Computed values

Crystal  Space group  Functional  Remark  Formation energy per atom [eV atom⁻¹]
NbWSiGe  #25  r²SCAN+rVV10  doubtful: it includes the strain energy of another functional's geometry  -0.07
CuLaTe  #129  WC  doubtful: it includes the strain energy of another functional's geometry  -0.62
Cd3SnSeTe3  #160  r²SCAN+SOC  doubtful: it includes the strain energy of another functional's geometry  -0.46
ZnIrHfMg  #216  rVV10  -  -0.48
HfMnF6  #2  vdW-DF2  doubtful: it includes the strain energy of another functional's geometry  -3.56
Pt4BP  #123  PBEsol  -  -0.26
Ca4SeSF4  #65  PET-MAD-S 1.6+D3(BJ) (machine-learned potential)  -  -3.50
Ga3AlZn4Y2  #21  r²SCAN+rVV10  -  -0.49
FeInLa2O6  #148  r2SCAN  not the ground state  -2.74
CaB2SiO6  #148  PBEsol  -  -2.77
NaKS  #129  LDA  -  -1.15
PtNbSi  #186  SCAN+rVV10  -  -0.80